Relaxed structures from a DFT study of a Si vacancy near the interface of nitrided SiO2 on Si(110)

They can include metastable forms and reference structures, such as a clean host or a free molecule. Learned potentials proposed many of the starting structures, and made any amorphous part.

A periodic cell (H4N8O68Si154, charge -4), relaxed in r2SCAN:
234
Lattice="10.8886 0 0 0 11.5491 0 -0.726 -0.4287 31.4864" pbc="T T T"
Si 1.304 7.739 0.574
Si 2.499 5.6 0.712
Si 7.732 1.712 0.868
Si 2.808 9.486 0.906
Si 7.97 5.447 0.99
Si 6.676 7.423 0.956
Si 1.261 11.313 1.011
Si 6.525 11.281 0.952
Si 2.375 1.841 1.117
Si 1.078 3.794 1.12
Si 7.942 9.4 1.072
Si 6.496 3.65 1.178
Si 10.783 7.565 2.641
Si 9.313 1.737 2.719
Si 3.812 5.646 2.752
Si 9.358 5.661 2.85
Si 5.307 7.465 2.88
Si 3.969 9.406 2.912
Si 9.355 9.451 2.928
Si 5.225 11.359 2.906
Si 10.735 11.367 2.906
Si 3.798 1.708 2.984
Si 5.104 3.678 3.002
Si 10.613 3.696 2.97
Si 7.985 1.775 4.713
Si 2.506 5.629 4.726
Si 1.164 7.557 4.678
Si 1.172 3.688 4.813
Si 6.633 3.723 4.788
Si 8.005 5.647 4.787
Si 6.644 7.547 4.808
Si 2.537 9.45 4.779
Si 8 9.459 4.845
Si 1.173 11.38 4.841
Si 6.653 11.397 4.783
Si 2.507 1.752 4.91
Si 9.354 1.797 6.656
Si 5.296 3.74 6.722
Si 10.73 3.716 6.74
Si 3.909 5.665 6.67
Si 9.376 5.654 6.715
Si 5.281 7.572 6.715
Si 10.732 7.574 6.67
Si 3.925 9.505 6.695
Si 5.303 11.422 6.727
Si 3.944 1.808 6.763
Si 9.363 9.496 6.758
Si 10.717 11.412 6.751
Si 1.228 -0.096 8.644
Si 8.02 1.82 8.607
Si 1.23 3.743 8.646
Si 6.665 3.754 8.627
Si 2.585 5.666 8.636
Si 8.024 5.673 8.646
Si 1.222 7.589 8.604
Si 6.65 7.59 8.628
Si 2.575 9.516 8.628
Si 6.671 -0.108 8.655
Si 2.598 1.814 8.689
Si 8.017 9.504 8.685
Si 9.4 1.837 10.536
Si 5.312 3.758 10.544
Si 5.3 7.591 10.548
Si -0.131 -0.092 10.564
Si 5.328 -0.121 10.603
Si 3.968 1.819 10.61
Si -0.116 3.756 10.566
Si 3.93 5.668 10.593
Si 9.401 5.677 10.561
Si -0.114 7.595 10.569
Si 3.94 9.522 10.552
Si 9.413 9.523 10.588
Si 6.684 7.614 12.448
Si 1.222 -0.088 12.488
Si 6.713 -0.12 12.539
Si 2.585 1.83 12.524
Si 8.023 1.829 12.453
Si 1.226 3.772 12.497
Si 6.666 3.757 12.452
Si 8.042 5.686 12.491
Si 1.256 7.578 12.51
Si 2.583 9.533 12.484
Si 8.097 9.484 12.545
Si 2.64 5.675 12.597
Si 5.226 3.817 14.299
Si 5.292 7.585 14.326
Si -0.183 -0.116 14.387
Si 9.352 1.822 14.386
Si -0.14 3.728 14.414
Si 9.409 5.66 14.43
Si 3.983 9.551 14.379
Si 5.329 -0.081 14.469
Si 3.934 1.835 14.464
Si 9.5 9.434 14.485
Si 0.056 7.472 14.553
Si 3.866 5.719 14.658
Si 6.557 3.757 16.189
Si 1.383 3.971 16.174
Si 6.689 7.685 16.209
Si 1.117 -0.138 16.321
Si 2.359 1.857 16.267
Si 7.947 1.859 16.296
Si 7.918 5.692 16.291
Si 2.575 9.554 16.262
Si 1.704 7.357 16.438
Si 8.109 9.543 16.398
Si 6.659 -0.116 16.459
Si 3.484 5.892 17.521
Si -0.097 3.808 17.942
Si 4.939 3.895 17.883
Si 5.101 7.614 17.887
Si 9.473 5.732 18.017
Si 0.074 7.528 18.078
Si 3.685 1.833 18.168
Si 9.353 1.94 18.157
Si 3.818 9.511 18.228
Si -0.259 -0.026 18.274
Si 5.11 0.004 18.316
Si 9.519 9.406 18.312
O 5.979 4.211 19.183
O 0.9 4.014 19.274
O 3.204 5.912 19.257
H 8.507 1.988 19.393
O 5.809 7.407 19.375
O 2.75 9.044 19.448
O 0.646 0.279 19.634
O 9.083 5.964 19.647
O 8.641 9.055 19.691
N 0.638 7.164 19.754
O 5.633 0.507 19.87
N 3.108 1.432 19.862
Si 1.828 8.169 20.474
Si 1.613 1.102 20.614
Si 10.273 6.4 20.687
Si 4.559 1.344 20.79
Si 5.849 4.115 20.792
Si 1.016 3.973 20.872
Si 3.388 5.773 20.852
Si 5.852 7.165 20.953
O 4.863 2.896 21.124
Si 8.502 8.483 21.194
O 0.882 2.41 21.284
O 2.475 4.522 21.348
N 5.103 5.614 21.305
O 7.375 7.344 21.398
O 1.061 9.304 21.369
O 7.24 3.6 21.521
N -0.24 4.949 21.577
N 2.801 7.238 21.602
O 9.781 7.605 21.681
O 5.143 8.352 21.827
O 1.93 0.189 21.912
O 8.214 9.785 22.104
O 8.168 0.95 22.217
O 4.596 0.683 22.273
Si 1.694 10.269 22.485
Si 7.713 2.484 22.629
Si 3.789 8.169 22.687
O 3.085 9.598 22.982
Si 8 11.072 23.027
Si 9.951 4.543 23.091
O 9.074 3.158 23.229
Si 5.463 0.798 23.626
O 6.415 2.162 23.621
O 8.935 5.697 23.61
O 0.699 10.388 23.728
O 6.512 11.103 23.686
O 0.369 4.45 24.069
O 4.179 7.602 24.174
O 9.052 10.916 24.245
O 6.676 6.828 24.474
O 4.398 0.685 24.864
Si 8.083 6.142 24.909
Si -0.383 10.613 24.866
Si 5.25 6.988 25.221
Si 0.83 5.163 25.434
O 0.685 6.8 25.402
O 0.007 0.376 25.738
O 4.713 5.541 25.655
O 8.941 7.259 25.701
O 2.309 4.627 25.835
H 7.794 4.986 25.768
O -0.34 9.288 25.812
Si -0.471 7.708 26.154
Si 4.118 -0.072 26.273
O 5.004 10.148 26.289
O -0.303 4.725 26.508
Si 3.754 4.692 26.608
O 5.479 7.739 26.654
O 2.603 11.001 26.685
O 4.591 3.313 26.828
Si -0.466 0.751 27.237
O 8.942 0.097 27.382
Si 5.596 9.16 27.413
O 4.649 0.839 27.482
O -0.485 2.333 27.486
O -0.36 7.465 27.748
O 7.137 9.599 27.651
Si -0.217 3.877 27.868
Si 4.797 2.31 28.097
O 3.518 5.325 28.083
Si 1.885 10.68 28.129
O 0.606 0.102 28.27
O 1.454 9.14 28.371
Si 8.169 10.616 28.368
O 1.257 4.089 28.468
O 4.77 9.181 28.831
O 9.605 4.478 28.917
O 6.164 2.273 28.955
Si 0.632 7.85 28.971
O 3.602 2.705 29.086
Si 2.274 5.17 29.134
O 9.316 9.719 29.053
O 1.67 6.651 29.206
O 2.946 10.996 29.322
O 7.353 -0.036 29.426
O 8.554 2.33 29.749
Si 7.197 1.49 29.983
Si 3.969 9.942 30.053
Si 9.121 3.746 30.285
H 2.726 0.946 30.547
N -0.141 7.996 30.507
Si 9.648 9.319 30.589
Si 3.419 3.084 30.656
N 2.614 4.62 30.713
O 3.075 8.988 31.014
O 4.955 10.799 30.987
O 8.084 4.713 31.05
N 2.638 1.7 31.219
O -0.512 3.352 31.191
H 5.077 7.015 31.228
O 4.873 3.347 31.281
O 8.251 8.919 31.261
O -0.561 10.633 31.257

A periodic cell (H4N8O68Si154, charge -3, net moment 1 μB), relaxed in r2SCAN:
234
Lattice="10.8886 0 0 0 11.5491 0 -0.726 -0.4287 31.4864" pbc="T T T"
Si 1.331 7.778 0.558
Si 2.536 5.643 0.699
Si 7.753 1.761 0.868
Si 6.698 7.474 0.947
Si 2.827 9.527 0.894
Si 6.546 11.324 0.94
Si 7.989 5.496 0.971
Si 1.279 11.35 0.998
Si 2.39 1.883 1.1
Si 1.103 3.842 1.11
Si 7.969 9.444 1.057
Si 6.519 3.697 1.173
Si 10.806 7.603 2.628
Si 9.332 1.769 2.711
Si 3.838 5.69 2.751
Si 9.373 5.699 2.843
Si 5.326 7.515 2.868
Si 3.983 9.454 2.906
Si 9.376 9.485 2.92
Si 5.246 11.405 2.895
Si 10.757 11.404 2.894
Si 3.816 1.753 2.972
Si 5.128 3.721 2.995
Si 10.63 3.734 2.951
Si 7.997 1.79 4.698
Si 2.514 5.652 4.712
Si 1.17 7.576 4.676
Si 1.175 3.709 4.809
Si 6.641 3.732 4.792
Si 8.007 5.664 4.775
Si 6.645 7.562 4.807
Si 2.543 9.474 4.769
Si 8.005 9.479 4.83
Si 1.182 11.402 4.838
Si 6.657 11.416 4.781
Si 2.515 1.776 4.894
Si 9.348 1.792 6.66
Si 5.288 3.725 6.719
Si 10.722 3.712 6.734
Si 3.898 5.646 6.662
Si 9.362 5.644 6.71
Si 5.271 7.562 6.708
Si 10.725 7.567 6.66
Si 3.909 9.49 6.7
Si 5.29 11.409 6.717
Si 10.709 11.406 6.742
Si 3.929 1.793 6.764
Si 9.351 9.484 6.755
Si 7.999 1.791 8.604
Si 1.208 3.71 8.646
Si 6.645 3.723 8.633
Si 2.565 5.634 8.622
Si 8.005 5.644 8.642
Si 1.199 7.556 8.606
Si 6.629 7.559 8.634
Si 2.552 9.486 8.629
Si 2.575 1.782 8.686
Si 7.995 9.477 8.679
Si 1.203 11.419 8.65
Si 6.645 11.409 8.656
Si 9.367 1.792 10.539
Si 5.286 3.717 10.546
Si -0.16 -0.133 10.567
Si 3.938 1.776 10.613
Si -0.147 3.713 10.562
Si 3.905 5.627 10.579
Si 9.372 5.635 10.567
Si -0.145 7.556 10.568
Si 5.274 7.552 10.552
Si 3.911 9.479 10.558
Si 9.382 9.482 10.591
Si 5.299 11.387 10.603
Si 6.681 -0.168 12.541
Si 1.193 -0.133 12.494
Si 2.555 1.787 12.527
Si 7.985 1.782 12.456
Si 1.194 3.725 12.495
Si 6.628 3.714 12.465
Si 8.011 5.641 12.495
Si 1.225 7.533 12.506
Si 6.657 7.569 12.457
Si 2.554 9.489 12.491
Si 2.607 5.631 12.564
Si 8.071 9.438 12.551
Si 5.179 3.789 14.309
Si 5.258 7.539 14.328
Si -0.209 -0.163 14.394
Si 9.316 1.771 14.386
Si -0.179 3.673 14.408
Si 9.383 5.612 14.43
Si 3.959 9.51 14.387
Si 5.303 -0.121 14.474
Si 3.905 1.794 14.47
Si 9.48 9.383 14.49
Si 3.799 5.691 14.623
Si 0.04 7.418 14.557
Si 1.347 3.932 16.149
Si 6.529 3.731 16.19
Si 6.666 7.646 16.209
Si 1.103 -0.189 16.324
Si 2.331 1.819 16.269
Si 7.921 1.829 16.301
Si 7.902 5.658 16.298
Si 2.559 9.491 16.273
Si 1.72 7.271 16.435
Si 8.09 9.503 16.401
Si 6.64 -0.152 16.462
Si 3.479 5.891 17.625
Si -0.106 3.785 17.949
Si 4.921 3.878 17.892
Si 5.109 7.602 17.915
Si 9.463 5.707 18.026
Si 0.082 7.491 18.078
Si 3.664 1.816 18.169
Si 9.341 1.914 18.159
Si 3.807 9.488 18.242
Si -0.273 -0.056 18.274
Si 5.092 -0.014 18.317
Si 9.514 9.372 18.313
O 5.959 4.21 19.186
O 0.908 4.004 19.268
O 3.202 5.906 19.321
H 8.491 1.956 19.391
O 5.826 7.392 19.394
O 2.749 9.012 19.464
O 0.642 0.255 19.623
O 9.072 5.952 19.652
O 8.643 9.023 19.693
N 0.636 7.144 19.76
O 5.62 0.495 19.863
N 3.099 1.421 19.86
Si 1.822 8.147 20.496
Si 1.602 1.086 20.607
Si 10.266 6.385 20.691
Si 4.551 1.334 20.79
Si 5.847 4.105 20.799
Si 1.01 3.957 20.871
Si 3.386 5.756 20.916
Si 5.854 7.155 20.976
O 4.858 2.886 21.12
Si 8.506 8.472 21.206
O 0.864 2.392 21.27
N 5.106 5.602 21.332
O 2.466 4.498 21.374
O 7.374 7.34 21.426
O 1.056 9.29 21.378
O 7.244 3.59 21.511
N -0.247 4.933 21.573
N 2.789 7.225 21.642
O 9.783 7.59 21.687
O 5.131 8.346 21.831
O 1.927 0.178 21.904
O 8.231 9.785 22.105
O 8.177 0.948 22.214
O 4.594 0.676 22.272
Si 1.69 10.263 22.488
Si 7.721 2.481 22.626
Si 3.786 8.172 22.708
O 3.082 9.601 22.99
Si 8.007 11.072 23.028
Si 9.955 4.54 23.096
O 9.076 3.158 23.234
Si 5.469 0.799 23.62
O 6.419 2.162 23.613
O 8.946 5.698 23.618
O 0.696 10.396 23.729
O 6.515 11.102 23.68
O 0.384 4.458 24.062
O 4.192 7.62 24.194
O 9.051 10.924 24.254
O 6.698 6.856 24.479
O 4.41 0.703 24.864
Si 8.098 6.157 24.916
Si -0.381 10.628 24.869
Si 5.274 7.009 25.231
Si 0.852 5.186 25.418
O 0.707 6.823 25.387
O 0.014 0.396 25.735
O 4.746 5.557 25.66
O 8.964 7.271 25.703
O 2.331 4.651 25.824
H 7.802 5.007 25.78
O -0.329 9.309 25.824
Si -0.448 7.725 26.147
Si 4.135 -0.049 26.273
O 4.999 10.157 26.285
O -0.28 4.755 26.497
Si 3.775 4.71 26.599
O 5.505 7.757 26.668
O 2.616 11.049 26.691
O 4.608 3.327 26.821
Si -0.453 0.783 27.231
O 8.951 0.14 27.385
Si 5.609 9.186 27.412
O 4.692 0.852 27.483
O -0.466 2.365 27.483
O -0.323 7.48 27.743
O 7.144 9.646 27.652
Si -0.2 3.911 27.856
Si 4.827 2.329 28.088
O 3.538 5.344 28.075
Si 1.898 10.72 28.128
O 0.613 0.134 28.272
O 1.477 9.177 28.374
Si 8.186 10.652 28.364
O 1.268 4.125 28.474
O 4.788 9.216 28.835
O 9.614 4.517 28.897
O 6.194 2.302 28.953
Si 0.662 7.88 28.961
O 9.335 9.745 29.04
O 3.634 2.727 29.081
Si 2.296 5.204 29.124
O 1.707 6.69 29.216
O 2.958 11.038 29.326
O 7.393 -0.006 29.449
O 8.587 2.37 29.771
Si 7.23 1.526 29.978
Si 3.989 9.987 30.046
Si 9.141 3.803 30.272
H 2.74 0.983 30.535
N -0.115 8.032 30.5
Si 3.445 3.117 30.644
Si 9.673 9.354 30.573
N 2.642 4.654 30.706
O 8.097 4.77 31.033
O 3.105 9.033 31.02
O 4.973 10.85 30.983
N 2.659 1.736 31.211
O -0.488 3.446 31.188
H 5.098 7.076 31.221
O 4.896 3.381 31.28
O 8.278 8.953 31.254
O -0.545 10.67 31.25

A periodic cell (H4N8O68Si154, charge -3, net moment 1 μB), relaxed in r2SCAN:
234
Lattice="10.8886 0 0 0 11.5491 0 -0.726 -0.4287 31.4864" pbc="T T T"
Si 1.328 7.807 0.579
Si 2.531 5.667 0.712
Si 7.735 1.798 0.904
Si 7.952 5.534 0.943
Si 2.8 9.569 0.926
Si 6.654 7.515 0.958
Si 7.953 9.469 1.05
Si 1.236 11.379 1.043
Si 6.529 11.358 0.961
Si 2.329 1.92 1.104
Si 1.061 3.896 1.113
Si 6.488 3.727 1.186
Si 10.764 7.621 2.643
Si 9.289 1.8 2.75
Si 3.801 5.725 2.787
Si 9.309 5.73 2.848
Si 10.575 3.772 2.95
Si 5.277 7.553 2.885
Si 3.935 9.493 2.947
Si 9.332 9.504 2.933
Si 5.199 11.443 2.905
Si 10.702 11.429 2.928
Si 3.764 1.793 2.977
Si 5.088 3.754 3.009
Si 7.924 1.805 4.723
Si 2.446 5.667 4.744
Si 1.095 7.585 4.717
Si 1.096 3.73 4.827
Si 6.559 3.745 4.833
Si 7.925 5.678 4.774
Si 6.559 7.573 4.84
Si 2.467 9.489 4.806
Si 7.926 9.488 4.828
Si 6.578 11.433 4.807
Si 2.442 1.794 4.895
Si 1.106 11.419 4.878
Si 9.244 1.791 6.701
Si 10.611 3.712 6.74
Si 3.79 5.634 6.722
Si 9.253 5.641 6.718
Si 5.16 7.551 6.736
Si 10.623 7.56 6.69
Si 5.18 11.396 6.732
Si 3.821 1.783 6.787
Si 5.178 3.711 6.75
Si 3.798 9.478 6.758
Si 9.244 9.473 6.761
Si 10.597 11.397 6.766
Si 7.869 1.77 8.64
Si 7.885 5.622 8.646
Si 2.425 1.762 8.682
Si 1.069 3.692 8.662
Si 6.512 3.706 8.676
Si 2.432 5.614 8.69
Si 1.062 7.534 8.673
Si 6.499 7.532 8.671
Si 7.869 9.45 8.67
Si 2.416 9.459 8.688
Si 1.062 11.392 8.688
Si 6.512 11.384 8.682
Si 3.764 1.755 10.608
Si 9.215 1.758 10.588
Si 5.11 3.687 10.572
Si 10.601 3.681 10.579
Si 9.229 5.601 10.582
Si 5.119 7.519 10.586
Si 3.754 9.44 10.639
Si 9.235 9.451 10.585
Si 5.109 11.373 10.598
Si 10.586 11.38 10.605
Si 3.737 5.61 10.686
Si 10.603 7.522 10.653
Si 7.814 9.464 12.448
Si 2.413 1.748 12.541
Si 7.812 1.738 12.502
Si 1.063 3.692 12.507
Si 6.431 3.668 12.493
Si 7.8 5.58 12.454
Si 6.476 7.533 12.494
Si 1.071 11.371 12.525
Si 6.45 11.367 12.531
Si 1.061 7.511 12.646
Si 2.425 9.439 12.619
Si 2.454 5.603 12.73
Si 9.17 9.502 14.339
Si 9.221 1.736 14.394
Si -0.325 3.649 14.384
Si 5.015 3.712 14.376
Si 9.144 5.537 14.364
Si 5.127 7.447 14.418
Si -0.291 11.351 14.436
Si 3.784 1.706 14.466
Si 10.411 7.521 14.485
Si 5.13 11.335 14.52
Si 3.781 9.369 14.583
Si 3.64 5.611 14.857
Si 1.33 3.839 16.007
Si 6.426 3.64 16.203
Si 6.629 7.611 16.225
Si 2.286 1.732 16.281
Si 7.904 1.819 16.331
Si 7.753 5.555 16.277
Si 7.924 9.561 16.309
Si 6.553 -0.104 16.44
Si 1.087 11.255 16.375
Si 2.508 9.354 16.637
Si -0.317 7.508 16.838
Si 9.507 5.656 17.773
Si 3.657 5.891 17.791
Si 1.683 7.235 17.845
Si 0.004 3.779 17.885
Si 4.934 3.837 17.971
Si 5.225 7.619 18.038
Si 9.488 9.357 18.056
Si 3.651 1.803 18.196
Si 9.395 1.923 18.165
Si -0.252 -0.08 18.292
Si 5.161 0.059 18.349
Si 4.006 9.56 18.391
O 1.038 4.084 19.193
O 6.026 4.144 19.223
H 8.584 2.028 19.415
O 9.437 6.13 19.369
O 8.712 8.883 19.444
O 3.515 5.786 19.499
O 5.943 7.399 19.513
O 0.685 0.192 19.649
N 1.124 7.229 19.63
O 3.143 9.16 19.775
O 5.719 0.621 19.861
N 3.146 1.403 19.908
Si -0.276 6.493 20.43
Si 1.635 1.064 20.624
Si 2.128 8.203 20.625
Si 4.614 1.367 20.823
Si 1.14 3.993 20.811
Si 5.956 4.067 20.838
Si 8.689 8.448 21.003
Si 3.582 5.721 21.087
Si 6.061 7.112 21.085
O 0.903 2.425 21.177
O 4.902 2.912 21.199
O 7.372 3.515 21.45
N -0.099 5.043 21.43
O 7.628 7.285 21.385
O 10.062 7.686 21.4
O 2.566 4.491 21.45
N 5.317 5.563 21.473
O 1.261 9.264 21.508
N 3.029 7.227 21.778
O 8.399 9.813 21.835
O 1.948 0.215 21.968
O 5.417 8.287 22.018
O 8.413 0.952 22.159
O 4.71 0.666 22.285
Si 7.915 2.466 22.58
Si 1.897 10.284 22.575
Si 4.018 8.206 22.819
Si 8.202 11.028 22.866
Si 10.079 4.67 22.96
O 3.348 9.676 22.985
O 9.243 3.251 23.124
O 9.046 5.808 23.496
O 6.717 11.054 23.545
Si 5.662 0.749 23.587
O 6.628 2.105 23.58
O 1.004 10.355 23.9
O 0.484 4.6 23.967
O 9.269 10.782 24.055
O 4.31 7.696 24.341
O 6.78 6.838 24.527
Si 8.214 6.146 24.846
O 4.638 0.636 24.865
Si -0.242 10.594 24.857
Si 5.385 7.004 25.328
Si 0.923 5.212 25.386
O 0.807 6.85 25.44
H 7.973 4.924 25.623
O -0.001 0.411 25.705
O 4.817 5.555 25.714
O 9.058 7.234 25.694
O 2.388 4.648 25.809
O -0.28 9.313 25.859
Si -0.38 7.726 26.173
Si 4.236 -0.07 26.271
O 5.025 10.092 26.34
O -0.231 4.728 26.424
Si 3.812 4.708 26.619
O 2.684 11.088 26.663
O 4.629 3.317 26.846
O 5.632 7.717 26.779
Si -0.434 0.798 27.211
O 8.968 0.166 27.395
O 4.773 0.842 27.485
O -0.444 2.378 27.478
Si 5.657 9.165 27.49
O 7.173 9.676 27.716
Si -0.196 3.935 27.819
O -0.29 7.485 27.771
Si 4.845 2.318 28.111
O 3.547 5.341 28.091
Si 1.946 10.742 28.092
O 0.654 0.147 28.227
O 1.515 9.201 28.361
Si 8.221 10.69 28.399
O 1.25 4.184 28.474
O 9.585 4.539 28.834
O 4.817 9.208 28.902
O 6.198 2.319 29
Si 0.698 7.916 28.978
O 3.626 2.699 29.085
Si 2.298 5.233 29.135
O 9.377 9.781 29.057
O 1.754 6.737 29.247
O 2.992 11.062 29.301
O 7.441 0.03 29.494
O 8.597 2.412 29.809
Si 7.247 1.559 30.02
Si 3.993 10.02 30.07
Si 9.126 3.876 30.244
H 2.665 0.987 30.533
N -0.094 8.066 30.513
Si 3.407 3.109 30.642
Si 9.675 9.372 30.592
N 2.628 4.662 30.714
O 8.062 4.835 30.996
O 4.967 10.904 30.997
O 3.084 9.102 31.056
N 2.579 1.749 31.197
O -0.494 3.584 31.172
H 5.045 7.131 31.24
O 8.268 8.958 31.248
O 4.85 3.351 31.302
O -0.581 10.693 31.293

A periodic cell (H4N8O68Si154, charge -2), relaxed in r2SCAN:
234
Lattice="10.8886 0 0 0 11.5491 0 -0.726 -0.4287 31.4864" pbc="T T T"
Si 1.334 7.777 0.54
Si 2.548 5.649 0.69
Si 7.755 1.767 0.864
Si 6.7 7.484 0.941
Si 2.83 9.529 0.883
Si 6.547 11.329 0.929
Si 7.99 5.504 0.963
Si 7.979 9.451 1.045
Si 1.274 11.351 0.989
Si 2.39 1.888 1.085
Si 1.104 3.851 1.098
Si 6.516 3.699 1.169
Si 10.805 7.608 2.62
Si 9.338 1.769 2.704
Si 3.844 5.703 2.748
Si 9.377 5.703 2.839
Si 10.633 3.739 2.945
Si 5.326 7.525 2.863
Si 3.981 9.462 2.901
Si 9.38 9.488 2.915
Si 5.245 11.414 2.887
Si 10.757 11.409 2.889
Si 3.818 1.761 2.963
Si 5.127 3.73 2.992
Si 8.005 1.792 4.692
Si 2.517 5.657 4.711
Si 1.162 7.575 4.676
Si 1.174 3.711 4.812
Si 6.637 3.731 4.794
Si 8.008 5.667 4.777
Si 6.638 7.562 4.807
Si 2.543 9.475 4.769
Si 8.006 9.481 4.826
Si 1.178 11.405 4.837
Si 6.652 11.419 4.777
Si 2.521 1.778 4.889
Si 9.35 1.791 6.662
Si 5.287 3.723 6.721
Si 10.72 3.713 6.734
Si 3.895 5.638 6.661
Si 9.358 5.638 6.712
Si 5.264 7.56 6.71
Si 10.717 7.565 6.66
Si 3.905 9.486 6.702
Si 5.285 11.406 6.716
Si 10.703 11.404 6.743
Si 3.93 1.789 6.764
Si 9.346 9.48 6.756
Si 7.995 1.783 8.608
Si 1.204 3.704 8.648
Si 6.639 3.714 8.639
Si 2.563 5.632 8.621
Si 8.002 5.64 8.644
Si 1.193 7.553 8.609
Si 6.622 7.553 8.64
Si 2.55 9.484 8.632
Si 2.574 1.779 8.688
Si 7.992 9.473 8.68
Si 1.195 11.413 8.654
Si 6.635 11.4 8.659
Si 9.36 1.785 10.543
Si -0.166 -0.139 10.572
Si 3.933 1.77 10.618
Si -0.154 3.705 10.565
Si 5.279 3.711 10.553
Si 3.901 5.622 10.578
Si 9.368 5.63 10.572
Si 5.269 7.547 10.559
Si -0.152 7.552 10.571
Si 3.905 9.473 10.565
Si 9.376 9.477 10.595
Si 5.292 11.381 10.609
Si 1.188 -0.14 12.5
Si 2.55 1.781 12.533
Si 7.976 1.778 12.46
Si 1.187 3.717 12.498
Si 6.619 3.711 12.475
Si 8.005 5.636 12.501
Si 1.219 7.527 12.508
Si 6.653 7.563 12.464
Si 2.549 9.483 12.498
Si 6.677 11.374 12.545
Si 2.598 5.625 12.555
Si 8.068 9.432 12.556
Si 5.165 3.788 14.318
Si 5.25 7.534 14.333
Si -0.215 -0.17 14.399
Si 9.309 1.762 14.389
Si -0.189 3.663 14.407
Si 9.38 5.606 14.433
Si 3.957 9.506 14.393
Si 5.3 -0.125 14.479
Si 3.901 1.789 14.474
Si 9.478 9.375 14.494
Si 3.779 5.692 14.61
Si 0.038 7.41 14.562
Si 1.342 3.923 16.141
Si 6.524 3.729 16.193
Si 6.663 7.639 16.212
Si 1.1 -0.199 16.328
Si 2.326 1.812 16.271
Si 7.916 1.825 16.305
Si 7.901 5.653 16.302
Si 2.558 9.481 16.278
Si 1.731 7.253 16.433
Si 8.087 9.497 16.405
Si 6.639 -0.157 16.467
Si 3.484 5.893 17.662
Si 4.921 3.875 17.9
Si 5.115 7.603 17.927
Si -0.103 3.784 17.952
Si 9.465 5.706 18.029
Si 0.091 7.485 18.079
Si 3.66 1.816 18.172
Si 9.342 1.912 18.16
Si 3.808 9.485 18.249
Si -0.276 -0.06 18.278
Si 5.088 -0.014 18.32
Si 9.517 9.365 18.316
O 5.958 4.213 19.189
O 0.917 4.006 19.264
O 3.203 5.905 19.341
H 8.49 1.958 19.39
O 5.836 7.389 19.401
O 2.751 9.006 19.467
O 0.645 0.251 19.619
O 9.072 5.954 19.65
O 8.647 9.014 19.693
N 0.639 7.142 19.761
O 5.619 0.497 19.861
N 3.098 1.42 19.859
Si 1.823 8.144 20.503
Si 1.601 1.084 20.606
Si 10.267 6.384 20.692
Si 4.55 1.335 20.791
Si 5.848 4.105 20.804
Si 1.011 3.956 20.871
Si 3.388 5.754 20.938
Si 5.857 7.155 20.985
O 4.856 2.887 21.119
Si 8.509 8.471 21.211
O 0.859 2.39 21.262
N 5.11 5.601 21.341
O 2.466 4.494 21.383
O 7.377 7.34 21.435
O 1.057 9.29 21.38
O 7.246 3.587 21.509
N -0.247 4.93 21.569
N 2.788 7.224 21.654
O 9.787 7.589 21.688
O 5.13 8.347 21.832
O 1.929 0.178 21.902
O 8.236 9.787 22.104
O 8.18 0.947 22.215
O 4.594 0.675 22.271
Si 1.691 10.265 22.489
Si 7.724 2.48 22.626
Si 3.787 8.176 22.713
O 3.083 9.604 22.995
Si 8.008 11.072 23.028
Si 9.957 4.538 23.094
O 9.078 3.158 23.234
Si 5.472 0.801 23.617
O 6.421 2.164 23.611
O 8.953 5.699 23.62
O 0.695 10.401 23.728
O 6.515 11.102 23.679
O 0.391 4.455 24.055
O 4.197 7.625 24.199
O 9.049 10.922 24.259
O 6.704 6.86 24.481
O 4.414 0.71 24.864
Si 8.103 6.156 24.916
Si -0.381 10.629 24.868
Si 5.28 7.011 25.23
Si 0.858 5.186 25.407
O 0.715 6.824 25.378
O 0.013 0.397 25.737
O 4.752 5.559 25.658
O 8.97 7.268 25.709
O 2.334 4.648 25.824
H 7.804 5.007 25.78
O -0.324 9.31 25.826
Si -0.44 7.724 26.139
Si 4.139 -0.044 26.268
O 4.992 10.155 26.281
O -0.275 4.76 26.489
Si 3.78 4.71 26.591
O 5.508 7.756 26.672
O 2.617 11.064 26.693
O 4.615 3.328 26.817
Si -0.453 0.79 27.229
O 8.947 0.152 27.388
Si 5.608 9.187 27.405
O 4.704 0.849 27.484
O -0.466 2.371 27.487
O -0.304 7.476 27.736
O 7.139 9.654 27.652
Si -0.204 3.919 27.846
Si 4.836 2.329 28.079
O 3.539 5.34 28.071
Si 1.897 10.733 28.125
O 0.609 0.14 28.276
O 1.486 9.187 28.379
Si 8.186 10.656 28.357
O 1.256 4.139 28.485
O 4.788 9.222 28.834
O 9.6 4.524 28.883
O 6.202 2.305 28.953
Si 0.676 7.884 28.95
O 9.336 9.744 29.029
O 3.643 2.727 29.076
Si 2.298 5.21 29.116
O 1.725 6.702 29.232
O 2.955 11.05 29.329
O 7.404 -0.008 29.46
O 8.598 2.37 29.79
Si 7.237 1.528 29.969
Si 3.99 9.997 30.035
Si 9.138 3.817 30.26
H 2.743 0.986 30.524
N -0.108 8.035 30.493
Si 3.449 3.119 30.633
Si 9.677 9.354 30.557
N 2.645 4.655 30.703
O 8.086 4.775 31.026
O 3.112 9.045 31.022
O 4.975 10.859 30.978
N 2.665 1.736 31.204
O -0.485 3.487 31.183
H 5.106 7.091 31.213
O 8.285 8.951 31.248
O -0.547 10.672 31.245
O 4.899 3.384 31.278
